DFT results

r2SCAN run on TiTaC2 in P2/m, #10, -0.75% [001] uniaxial strain finished: volume = 10.6 Å³/atom
PBEsol run on Cd2Sn2S3Se in P1, on the lattice of Pb2Sn2S3Se finished: mean electron mass = 0.24 m_e
PBEsol run on Re2Ag in Fmmm, #69 finished: density = 17.16 g/cm³, mean distance to the nearest neighbour = 2.612 Å, lattice constant a = 2.870 Å, lattice constant b = 4.526 Å, lattice constant c = 14.32 Å, mean distance from the Re site to its 14 nearest neighbours = 2.884 Å
HSE06 run on Si3H, sheet finished: computed band gap = 1.48 eV